According to r²SCAN, LaY2C6 (space group C2/m) has a plasma frequency ωp of 6.00 eV, a root-mean-square Fermi velocity of 8.52 ×10⁵ m/s, a ρ0λ product of 12.3 ×10⁻¹⁶ Ω m², a smallest intraband plasma frequency of 5.52 eV, a largest principal value of ωp of 6.86 eV and a ρλ product along the best axis of 9.63 ×10⁻¹⁶ Ω m².
According to r²SCAN, intermetallic Y5Ru2Pt (space group I4/mcm) has a plasma frequency ωp of 2.12 eV, a root-mean-square Fermi velocity of 2.36 ×10⁵ m/s, a ρ0λ product of 28.1 ×10⁻¹⁶ Ω m², a smallest intraband plasma frequency of 1.95 eV, a largest principal value of ωp of 2.19 eV and a ρλ product along the best axis of 26.7 ×10⁻¹⁶ Ω m².
At the r²SCAN level, intermetallic Ba5Pd2In (space group I4/mcm) shows a plasma frequency ωp of 1.73 eV, a root-mean-square Fermi velocity of 2.58 ×10⁵ m/s, a ρ0λ product of 47.6 ×10⁻¹⁶ Ω m², a smallest intraband plasma frequency of 1.37 eV, a largest principal value of ωp of 1.88 eV and a ρλ product along the best axis of 40.8 ×10⁻¹⁶ Ω m².
According to r²SCAN+rVV10, Zr5P2S4 (space group R-3m) has a plasma frequency ωp of 2.14 eV, a root-mean-square Fermi velocity of 3.51 ×10⁵ m/s, a ρ0λ product of 48.7 ×10⁻¹⁶ Ω m², a smallest intraband plasma frequency of 0.76 eV, a largest principal value of ωp of 2.56 eV and a ρλ product along the best axis of 35.8 ×10⁻¹⁶ Ω m².
In experiments on Fe (Im-3m), the plasma energy is 4.1 eV. According to r²SCAN, fcc Fe (space group Fm-3m) has a plasma frequency ωp of 7.41 eV, a root-mean-square Fermi velocity of 5.81 ×10⁵ m/s, a ρ0λ product of 6.40 ×10⁻¹⁶ Ω m² and a spin polarization of the current of 42 %.
At the r²SCAN level, intermetallic Mg2Au4ZnAl (space group R-3m) shows a plasma frequency ωp of 8.35 eV, a root-mean-square Fermi velocity of 13.4 ×10⁵ m/s, a ρ0λ product of 9.64 ×10⁻¹⁶ Ω m², a smallest intraband plasma frequency of 8.05 eV, a largest principal value of ωp of 8.50 eV and a ρλ product along the best axis of 9.31 ×10⁻¹⁶ Ω m².
According to r²SCAN, intermetallic ScGa2 (space group I41/amd) has a plasma frequency ωp of 3.63 eV, a root-mean-square Fermi velocity of 4.10 ×10⁵ m/s, a ρ0λ product of 17.0 ×10⁻¹⁶ Ω m², a smallest intraband plasma frequency of 2.79 eV, a largest principal value of ωp of 3.99 eV and a ρλ product along the best axis of 14.2 ×10⁻¹⁶ Ω m².
According to r²SCAN, BaMgAg4In2 (space group R-3m) has a plasma frequency ωp of 5.01 eV, a root-mean-square Fermi velocity of 7.10 ×10⁵ m/s, a ρ0λ product of 15.7 ×10⁻¹⁶ Ω m², a smallest intraband plasma frequency of 2.97 eV, a largest principal value of ωp of 5.76 eV and a ρλ product along the best axis of 12.3 ×10⁻¹⁶ Ω m².
At the r²SCAN level, intermetallic SrCa2Mg2In2 (space group R-3m) shows a plasma frequency ωp of 1.94 eV, a root-mean-square Fermi velocity of 4.31 ×10⁵ m/s, a ρ0λ product of 60.5 ×10⁻¹⁶ Ω m², a smallest intraband plasma frequency of 1.85 eV, a largest principal value of ωp of 1.98 eV and a ρλ product along the best axis of 57.7 ×10⁻¹⁶ Ω m².
According to r²SCAN, intermetallic NiAu5In4 (space group C2/m) has a plasma frequency ωp of 5.50 eV, a root-mean-square Fermi velocity of 7.84 ×10⁵ m/s, a ρ0λ product of 14.2 ×10⁻¹⁶ Ω m², a smallest intraband plasma frequency of 4.80 eV, a largest principal value of ωp of 6.38 eV and a ρλ product along the best axis of 11.2 ×10⁻¹⁶ Ω m².
According to r²SCAN, Hf3Rh2Pd (space group Cmmm) has a plasma frequency ωp of 5.56 eV, a root-mean-square Fermi velocity of 4.89 ×10⁵ m/s, a ρ0λ product of 8.22 ×10⁻¹⁶ Ω m², a smallest intraband plasma frequency of 5.06 eV, a largest principal value of ωp of 5.87 eV and a ρλ product along the best axis of 7.36 ×10⁻¹⁶ Ω m².
According to r²SCAN, Ca5Cu2Cd (space group I4/mcm) has a plasma frequency ωp of 3.17 eV, a root-mean-square Fermi velocity of 4.24 ×10⁵ m/s, a ρ0λ product of 21.8 ×10⁻¹⁶ Ω m², a smallest intraband plasma frequency of 2.88 eV, a largest principal value of ωp of 3.31 eV and a ρλ product along the best axis of 20.1 ×10⁻¹⁶ Ω m².